Simulation summary

Compound	Space group	Case	Method	Calculated energy band gap [eV]
Cs₂SnTe₄Zn(100) slab	#121	t_film = 18.0 Å	HSE	1.9